Crystal & Symmetry & Method & Absorption of a small sphere in water (400 to 700 nm) [μm²/μm³] & Absorption of a small sphere in water (700 to 1350 nm) [μm²/μm³] \\
\hline
Sr-Ag-Au-Zn compound SrAgAu$_2$Zn & I$\bar{4}$m2 & r²SCAN & 32 & 4.3 \\
Sr-Mg-Zn compound Sr$_2$Mg$_6$Zn & C2/m & r²SCAN & 21 & 3.2 \\
NbIr & P4/mmm & r²SCAN & 7.8 & 6.7 \\
Zr$_3$CBi & Cmmm & r²SCAN & 15 & 6.0 \\
Ti-V-W compound TiV$_2$W$_5$ & I4/mmm & r²SCAN & 12 & 4.7 \\
Ca-Ni-Ga compound CaNi$_5$Ga$_2$ & Immm & r²SCAN & 20 & 4.0 \\
Ta-Pd-Al compound TaPdAl$_2$ & P4/mmm & r²SCAN & 13 & 4.9 \\
ZrGeTe & P4/nmm & r²SCAN & 9.5 & 8.0 \\
YRh$_2$Si$_2$ (yttrium rhodium silicide) & I4/mmm & r²SCAN & 22 & 4.9 \\
tetragonal AgSc$_2$YN & No. 123 & r²SCAN & 18 & 7.7 \\
Ca-Mg-Ga compound CaMg$_2$Ga$_{10}$ & Fmmm & r²SCAN & 6.0 & 2.0 \\
Y$_4$In$_2$O (yttrium indium oxide) & I4/mmm & r²SCAN & 24 & 5.7 \\
Ni-Ga-Al compound Ni$_5$Ga$_2$Al & Cmmm & r²SCAN & 22 & 4.0 \\
Ba-Sr-Zn compound BaSr$_2$Zn$_9$ & R$\bar{3}$m & r²SCAN & 21 & 2.9 \\
Ba-Ca-Ag compound Ba$_3$Ca$_3$Ag$_4$ & Amm2 & r²SCAN & 42 & 6.5 \\
cubic Laves phase TbMn$_2$ & - & r²SCAN & 19 & 5.0 \\
Zr-Rh-Al compound Zr$_2$Rh$_2$Al & Immm & r²SCAN & 14 & 5.2 \\
Ca-La-Zn-Ga compound CaLaZn$_2$Ga$_2$ & P$\bar{3}$m1 & r²SCAN & 22 & 5.4 \\
PtSi & I4/mcm & r²SCAN & 6.2 & 11 \\
Co-Rh-Ga-Al compound CoRhGaAl & F$\bar{4}$3m & r²SCAN & 19 & 5.8 \\
Fe-Rh compound Fe$_2$Rh & Cmcm & r²SCAN & 11 & 5.5 \\
Ga-Al-Sn compound GaAlSn & F$\bar{4}$3m & r²SCAN & 13 & 1.1 \\
Mg-Zn-Al compound MgZn$_3$Al$_3$ & P6$_3$/m & r²SCAN & 3.7 & 1.1 \\
Rh-Pt-Zn-Sn compound RhPtZn$_3$Sn$_2$ & P6$_3$/mmc & r²SCAN & 18 & 6.6 \\